DFT results

| crystal | space group | method | remark | result | lab value |
|---|---|---|---|---|---|
| Li2Pd2H | P4/mmm | DFT-PBEsol | - | crystallographic density Dx 6.69 g cm⁻³; ΔE vs. competing phases 14 meV per atom; DOS at EF 0.29 per eV per atom | - |
| Cd2 Se1 Te3 Zn2 (210) | C2, No. 5 | r2SCAN+rVV10 | - | E_surf 0.42 J/m2 | - |
| Cu1 Mg2 Zr1 | P4/mmm, No. 123 | DFT-r2SCAN | - | average surface energy of the equilibrium crystal shape 1.262 J/m2; flatness of the equilibrium crystal habit 1; particle elongation (Gibbs–Wulff construction) 1.03; formation energy of a 5-nanometer particle 0.199 eV/atom | - |
| B1 Ga1 Ta4 (110) | P4/mcc, No. 124 | DFT-r2SCAN | - | E_surf 2.98 J/m2 | - |
| La8Cu7AsO24 | Pm-3m | r2SCAN+U | - | crystallographic density Dx 7.28 g cm⁻³; DOS at EF 0.102 per eV per atom | - |
| Na2Te2O5 (sodium ditellurite) | C2/c, No. 15 | DFT-HSE06 | - | theoretical minimum direct band gap 4.26 eV; crystallographic density Dx 4.49 g cm⁻³; ΔE vs. competing phases -1 meV per atom | Na2Te2O5 (amorphous): density 4.2 g/cm³ |
| ZnGa2S4 | P-42m | DFT-r2SCAN | - | electronic contribution to the dielectric constant from r2SCAN 5.60 | - |
| Nb6 Ru1 Zn1 (210) | Pm-3, No. 200 | DFT-r2SCAN | - | E_surf 2.53 J/m2 | - |
| Ga2SiTe | I-42d | r2SCAN+rVV10 | - | crystallographic density Dx 4.80 g cm⁻³; ΔE vs. competing phases 28 meV per atom; cohesive energy 3.52 eV/atom | - |
| VCrSi4 | P2 | DFT-r2SCAN | - | theoretical bandgap energy 0.00 eV | - |
| In1 O6 Y3 | P1, No. 1 | DFT-r2SCAN | - | E_f -3.34 eV/atom | - |
| Li4 Sn4 Tb3 (011) | Immm, No. 71 | RPBE | on (011), N next to Li and Tb, H to Sn and Tb | RPBE dissociative adsorption energy of NH3 (adjacent fragments) -0.70 eV | - |